## reaction of Ga(C$_{2}$H$_{5}$)I$_{2}$ with HI to form GaI$_{3}$ and C$_{2}$H$_{6}$ in the gas phase
PW6B95-D3(BJ)//ωB97X-D3(BJ) results
ΔH of reaction at 298 K: -127.8 kJ mol⁻¹

## an O vacancy with added F near the interface of amorphous Al2O3 on amorphous SiO2, 0.5 Å into the amorphous Al2O3 from interface 2
r2SCAN results
remark: one site in one model; includes a wider rearrangement of the stack; a lower structure may be missing; not checked against measurements
passivation reaction energy referenced to F$_{2}$ molecules, with the Fermi level at mid-gap of amorphous Al$_{2}$O$_{3}$ (negative = exothermic): -5.66 eV
passivation energy relative to HF less 1/2 H$_{2}$, E$_{F}$ at midgap of amorphous Al$_{2}$O$_{3}$ (negative if exothermic): -2.85 eV

## reactant complex of the gas-phase abstraction Rh(EtCp)(CO)2 + Cl → Rh(cyclo[C(CHCH3)CHCHCHCH])(CO)2 + HCl, doublet
ωB97X-D3(BJ) results
C–H distance (bond broken in the reaction): 1.10 angstrom
MBO(C–H) for the bond broken during the reaction: 0.92
d(Cl–H) for the bond formed by the reaction: 2.79 angstrom
Cl-H MBO (bond formed on reaction): 0.00

## reactant complex of the gas-phase reaction Al(CH3CH(CH3)O)(CH3)2 + SiCl(OSiH3)3 → Al(CH3CH(CH3)O)(CH3)Cl + Si(CH3)(OSiH3)3, singlet; second reactant: a molecular model of a chloride; surface modeled: silica
PBE0-D3(BJ)//ωB97X-D3(BJ) results
remark: not checked against measurements
enthalpy at 298 K with respect to the infinitely separated reactants: -97.4 kJ mol⁻¹